Computed values

With r2SCAN+rVV10//rev-vdW-DF2, we obtain for Al(CH3CH(CH2)CH3)3 adsorbed on Al/Ni-terminated NiAl(110) precovered with 1.8 (Cp) per nm² (surface cell area 1.64 nm²) (remark: the same calculation in rev-vdW-DF2 missed its lab check on clean surfaces; an adsorbed state may be short-lived) an adsorption energy E_ads (negative = bound) of -1.13 eV. With LAK, we obtain for ZrBi [Cmcm] (crystal structure from r²SCAN, cell edges a, b, c in order of increasing length) an average carrier speed at the Fermi level of 2.95 ×10⁵ m/s. With ωB97M-V//ωB97X-D3(BJ), we obtain for the gas-phase dissociative ionization e⁻ + TiCl4(SMe2) → TiCl4⁺ + Me2S + 2 e⁻ (remark: not checked against measurements) a 0 K thermochemical limit for the reaction of 11.81 eV. With RPBE//r2SCAN+rVV10, we obtain for the removal of one surface atom as SiCl(g) on Si0.5Ge0.5(100)-(2×1) with one H per dimer atom, after Cl substitution of 0.8 H per nm² (1.23 nm² surface cell) (remark: not checked against measurements; an upper bound; one random arrangement of the alloy) a removal energy at the easiest site found, with any ligands taken from the surface of 4.51 eV. With HSE06-D3//r2SCAN+rVV10, we obtain for SiMe3(OEt) adsorbed on α-cristobalite SiO2(101) with 2.4 OSiMe3 and 2.4 OH per nm² (coverage 0.61 × 10¹⁴ cm⁻², molecular state) (remark: not checked against measurements; distant slab atoms move, so it may depend on the cell's size; one of several forms of this termination) an adsorption energy (negative if bound) of -0.61 eV. With r2SCAN+rVV10, we obtain for the reaction Be (adatom) + Ga (top layer) → Be (top layer) + Ga (adatom) (an adatom's exchange into the top layer) on clean (10-10) surface of GaN (1.32 nm² surface cell) a lower bound on the imaginary frequency of the transition state of 170 1/cm. With LC-ωPBE-D3(BJ)/SMD//B3LYP-D4, we obtain for the breaking of the silicon-silicon bond in SiH2(SiH3)-SiH3 (a molecular model of silicon) by the NH2O⁻ ion in water (microsolvated by 3 extra waters, 1 mol/L etchant, associative route) (remark: this method missed its lab check; the change with temperature is unreliable) a log10 of the Eyring rate constant per bond (s⁻¹) at 80 °C and 1 M etchant of -0.5. With optB86b-vdW on r2SCAN geometries, we obtain for Ti diffusing by the vacancy mechanism in Zr [P63/mmc] (on the Zr sublattice, in a pair with one Zr vacancy) (remark: not checked against measurements) a migration barrier within the (001) plane of 0.82 eV, an E_m (3D), upper bound of 0.91 eV, a highest transition-state energy among the impurity hops, referenced to the ground-state impurity–vacancy complex of 0.82 eV and an E_b(solute–vacancy), with E_b > 0 for attraction of 0.01 eV. Calculations on Ge incorporated on the N sublattice in w-AlN (charge +1, spin 1, about Cs symmetry, nucleus: Al with 4 N at 1.86 to 1.93 Å, 4.71 Å from the atom with the most spin, mean of 2 alike) with HSE06 yield a Voronoi spin population of the atom of 0.008 electrons, a PAW-sphere s spin population of the atom of 0.001 electrons, a spin-up minus spin-down p occupation in the atom's PAW sphere of 0.004 electrons and a d-projected spin magnetization within the atom's PAW sphere of 0.002 electrons. With r2SCAN, we obtain for an O atom (bonded to 2 Ga and 1 Zn; 3.46 Å from the defect) at interstitial H (charge -1; as a hydroxyl; nearest metals Ga at 2.4 Å, Ga at 2.4 Å, Zn at 2.9 Å, Ga at 2.9 Å and Ga at 3.3 Å) in amorphous Ga-Zn-O with Ga:Zn = 5:1 (remark: such values missed their lab check; a learned potential made the glass; metals trap two of the electrons, and in HSE06 such forms are almost never as stable as charge +1) a ¹⁷O C_Q of 5.89 MHz and an electric field gradient asymmetry parameter of 0.35. Calculations on the reaction 2 Ir(C2H4)2Cp(g) + 9 AlH3(N(CH3)3)(g) → Ir2Al9(s) + 2 CpH(g) + 9 N(CH3)3(g) + 4 C2H4(g) + 25/2 H2(g) with ωB97M(2) with measured sublimation enthalpies and rev-vdW-DF2's formation energy of the solid (remark: the same calculation in ωB97M-V missed its lab check) yield a reaction enthalpy ΔH at T = 298 K of -2.36 eV. With r2SCAN with HSE06 band edges, we obtain for Si incorporated on the Mg sublattice in rutile MgF2 [P42/mnm] a no-phonon line energy for hole trapping by the defect in charge state 0 of 6.06 eV, a relaxation energy for hole capture in charge state 0 of 3.10 eV, an average phonon energy for hole capture in charge state 0 of 47 meV, a HR factor S, lower limit (h⁺ capture, charge state 0) of 66.0, a classical energy barrier for hole capture by multiphonon emission at charge 0 of 0.71 eV and an emission FWHM at room temperature for hole capture in charge state 0 of 1.06 eV. With optB88-vdW//rev-vdW-DF2, we obtain for the Co(CH3)Cl adsorbate on Co(0001) (remark: the same calculation in rev-vdW-DF2 missed its lab check) a reaction energy to form it from solid cobalt and gaseous CH4, HCl and H2 of -0.21 eV. With r2SCAN, we obtain for W incorporated on the In sublattice paired with a Zn vacancy in InGaZnO4 [P2/m] (ordered cation distribution, stable (not metastable) configuration for each charge state) (remark: not checked against measurements) a V_rel (q = +1, E_F = VBM) of -3.1 Å^3, a relaxation volume in charge state +1 with the Fermi level at the conduction band minimum of 0.1 Å^3, a change in formation energy per unit tensile biaxial strain in the (001) plane for charge state +1 with the Fermi level at the valence band maximum of 95 meV/% and a rate of change of formation energy with axial tensile strain, stress applied along [100] only, charge +1, electron chemical potential at the valence band maximum of -14 meV/%. Calculations on O incorporated on the N sublattice paired with a Ga vacancy in wurtzite GaN [P63mc] (charge +1, spin 3/2, about Cs symmetry, nucleus: Ga with 4 N at 1.93 to 1.95 Å, 1.93 Å from the atom with the most spin) with HSE06 (remark: a state with opposed spins is lower; the ground state is unsure; the isotropic part lacks core polarization) yield an isotropic hf interaction constant a of ⁶⁹Ga of -33.5 MHz and a ⁶⁹Ga anisotropic hyperfine parameter b (A∥ = a + 2b) of 0.25 MHz. With r2SCAN+rVV10, we obtain for HfCl4 adsorbed on a full inhibitor layer of benzotriazole (bound by benzotriazole → C6H5N3*; 1.9 per nm²) on bare Ru(0001) surface (1.57 nm² supercell) (remark: not checked against measurements) a ΔE_ads for the molecularly adsorbed state (negative = stable) of -2.61 eV. Calculations on the reaction SbH3(g) → SbH2* + H* (dissociative adsorption) at two bonded surface atoms (bare Ge and bare Ge) on otherwise H-terminated Ge(110) (1.36 nm² surface cell) with r2SCAN+rVV10 yield a transition-state interatomic distance of the Sb–Ge bond made in the reaction of 2.68 angstrom, a transition-state interatomic distance of the H–Ge bond made in the reaction of 2.04 angstrom, a TS bond length of the Sb–H bond that is cleaved of 1.87 angstrom and a lower bound on the imaginary frequency of the transition state of 706 1/cm. Calculations on nitrogen vacancy near the Al2O3/GaN(0001) interface (6.2 Å into the GaN from interface 2, the N face, (000-1), of GaN against Al2O3, total charge +1, reaction: the N vacancy + H2 → 2 H on its cations) with HISS + transition-state theory with a kT/h prefactor (remark: one path at one site in one model; not checked against measurements) yield a decadic logarithm of the ZPVE-corrected rate constant of the reverse reaction in s⁻¹ at 125 °C of -15.9 and a decadic logarithm of the ZPVE-corrected rate constant of the reverse reaction in s⁻¹ at 400 °C of -3.9. With r2SCAN+rVV10//rev-vdW-DF2, we obtain for the MoO(acac)/Mo(110) adsorption system (acac: acetylacetonate) (remark: the same calculation in rev-vdW-DF2 missed its lab check) a reaction energy to form it from solid molybdenum and gaseous CH4, H2O and H2 of 1.75 eV. With DD-PBE0, we obtain for the fluorine-on-oxygen substitutional defect in amorphous indium-gallium-zinc oxide (In:Ga:Zn molar ratio of 3:1:1) (on a threefold-coordinated O site with In neighbors at 2.09, 2.12 and 2.15 Å in the pristine host) (remark: a learned potential made the glass; not checked against measurements; one site in one model) a ΔE_rxn of O vacancy filling (½F2 reference, charge +2 → +1, E_F = E_C, negative when favored) of -4.65 eV. With HSE06, we obtain for a Hf vacancy paired with an O vacancy in hafnon (HfSiO4) (lowest-energy structure taken separately for each charge) (remark: the supercell may bias an open shell's anisotropy; not checked against measurements) a ΔE^f (q = -3, E_F = E_v, hydrostatic, ΔV/V_0 = -1.5%) of 170 meV, a ΔE^f (q = -3, E_F = E_v, hydrostatic, ΔV/V_0 = +1.5%) of -219 meV, a strain-induced shift in formation energy under -2% in-plane biaxial strain on (001), q = -3, E_F = E_VBM of 53 meV, a strain-induced shift in formation energy under +2% in-plane biaxial strain on (001), q = -3, E_F = E_VBM of -352 meV, a strain-induced shift in formation energy for the lowest-energy defect orientation, uniaxial stress along [100], -1% strain, q = -3, E_F = E_VBM of 16 meV and a strain-induced shift in formation energy for the lowest-energy defect orientation, uniaxial stress along [100], +1% strain, q = -3, E_F = E_VBM of -83 meV. Calculations on Mn substituting for Ru at the Σ3 (112)[1-10] symmetric tilt grain boundary in CsCl-type RuAl (one solute atom per 0.87 nm²) with RPBE (remark: not checked against measurements) yield a ΔW_sep per solute atom (Rice-Wang), solute at the most stable site of either fracture surface, negative for embrittlement of -0.70 eV. With scalar-relativistic r2SCAN, we obtain for an isolated neutral S–In atom pair (lowest state found, referenced to the free atoms) (remark: not checked against measurements) a pair interaction energy at an interatomic distance of 0.7 Å of 509.4 eV, a pair interaction energy at an interatomic distance of 0.8 Å of 304.3 eV, a pair interaction energy at an interatomic distance of 0.9 Å of 186.0 eV, a pair interaction energy at an interatomic distance of 1 Å of 117.5 eV, a pair interaction energy at an interatomic distance of 1.1 Å of 76.18 eV and a pair interaction energy at an interatomic distance of 1.2 Å of 49.92 eV. Calculations on HCHO* ⟶ HCO* + H* at the Al-terminated (110) facet of γ-phase TiAl with RPBE//rev-vdW-DF2 yield a forward barrier E_a,fwd, referenced to the adsorbed reactant of 0.91 eV and a transition-state energy relative to the gas-phase reactant of -0.33 eV. Calculations on gaseous TaCl2(NMe2) (name: dichloro(dimethylamido)tantalum) with binary-encounter-Bethe (BEB) theory on Hartree-Fock orbitals with an ωB97M-V threshold (remark: not checked against measurements; Hartree-Fock's electronic state may differ from DFT's; a ground state's spin is unsure; spin-contaminated) yield a maximum total electron-impact ionization cross section of 18.7 Å² and an energy of the electron-impact ionisation cross-section maximum of 71 eV. Calculations on gaseous V(iPr)Cl3⁻ (anion of: trichloro(isopropyl)vanadium) with ωB97M-V//ωB97X-D3(BJ) yield a lowest-energy spin multiplicity of 3. With LAK on r2SCAN geometries, we obtain for a Ga atom (neighbours O at 1.84, 1.85 and 1.86 Å; nearest metal Zn at 2.62 Å; 3.08 Å from the defect) with the most spin in its sphere at an O vacancy holding one H (charge 0; as H on metal; the missing O was bonded to 2 Ga and 2 Zn; nearest metals Zn at 1.8 Å, Zn at 2.2 Å, Ga at 2.7 Å, Ga at 3.1 Å and Ga at 3.4 Å) in amorphous In-Ga-Zn oxide (In:Ga:Zn = 1:3:6) (remark: not checked against measurements; a learned potential made the glass; the isotropic part lacks core polarization; this form is never the stable one in HSE06) a ⁶⁹Ga isotropic hyperfine coupling constant of 2299 MHz, a smallest-magnitude principal component of the ⁶⁹Ga HFC tensor of 2224 MHz, an intermediate-magnitude principal value of the ⁶⁹Ga hyperfine tensor of 2226 MHz and a principal value of A(⁶⁹Ga) with the largest magnitude of 2447 MHz. Calculations on a Zn atom (bonded to 5 O; to 4 O without the defect; 3.62 Å from the defect) at an O vacancy holding one H (charge +1; as H on metal; the missing O was bonded to 1 In, 1 Ga and 1 Zn; nearest metals Ga at 1.8 Å, In at 2.1 Å, Zn at 2.5 Å, Ga at 2.8 Å and Zn at 3.4 Å) in amorphous 1:2:1 indium-gallium-zinc oxide with LAK on r2SCAN geometries (remark: such values missed their lab check; a learned potential made the glass) yield a ⁶⁷Zn quadrupole coupling constant (C_Q) of -12.2 MHz. Calculations on an O atom (bonded to 3 In and 2 Zn; to 2 In and 2 Zn without the defect; 3.83 Å from the defect) at an O vacancy (charge +2; the missing O was bonded to 3 In and 1 Zn; nearest metals Zn at 2.1 Å, In at 2.2 Å, In at 2.5 Å, In at 2.7 Å and Zn at 3.4 Å) in amorphous In-Zn-O with In:Zn = 1:1 with HSE06 on r2SCAN geometries (remark: such values missed their lab check; a learned potential made the glass) yield a ¹⁷O C_Q of -2.67 MHz. With ωB97M-V/SMD//B3LYP-D4, we obtain for the reaction of HBr with InCl2(H2O)–NH2 (model compound for InN) that cleaves the In–N linkage in aqueous solution (with 3 extra waters treated explicitly, 1 mol L⁻¹ preassembled etchant, metal first coordinates the incoming group) (remark: this method missed its lab check; the metal has fewer neighbors than in many solids, so may react far more easily than its film; the metal may hold too few waters; ωB97M-V's barriers on metals are below measured ones) a ΔE‡_elec(gas) contribution to ΔG‡ (25 °C) of 39.1 kJ mol⁻¹, a continuum solvation contribution to the Gibbs energy of activation at 25 °C of 14.6 kJ mol⁻¹, a ZPE contribution to ΔG‡ at 25 °C of -4.6 kJ mol⁻¹, a thermal enthalpy component of the free energy barrier at 25 °C of -0.9 kJ mol⁻¹ and an entropic component of the activation free energy (−TΔS, 25 °C) of 3.3 kJ mol⁻¹. Calculations on an O atom (in C2F3O2; bonded to C, and to Zn of the surface; one of 2 alike) of the adsorbed product of the step OH* + CF3COOH → O2CCF3* + H2O on hydroxylated wurtzite ZnO(0001), with 5.6 bridging OH per nm² (coverage 0.92 per nm²) with r2SCAN on r2SCAN+rVV10 geometries (remark: the slab has an unscreened polarization field; the product may have lower forms) yield a Bader charge on O in the ground state of -1.23 e, a Q_Bader of O (final state, incl. core-hole charge) of -0.72 e, a core-hole-induced increase in the adsorbate's Bader electron count (overestimates CT) of 0.18 and a spread of initial-state O 1s binding-energy shifts over like sites (maximum minus minimum) of 0.06 eV. With LAK on r2SCAN geometries, we obtain for a Ga atom (neighbours O at 1.87, 1.94, 1.94, 1.97, 2.14 and 2.32 Å; nearest metal Ga at 2.90 Å; 4.03 Å from the defect) at interstitial H (charge 0; as a hydroxyl; nearest metals Ga at 2.1 Å, Ga at 2.4 Å, Zn at 2.4 Å, Ga at 2.6 Å and Ga at 3.3 Å) in amorphous In-Ga-Zn oxide (In:Ga:Zn = 1:4:1) (remark: a learned potential made the glass; it may ionize in a larger cell; this form is never the stable one in HSE06) an integrated s spin density within the atom's PAW sphere of 0.003 electrons, an on-site p spin magnetisation within the PAW radius of 0.002 electrons and a d spin density integrated over the atom's PAW sphere of 0.000 electrons.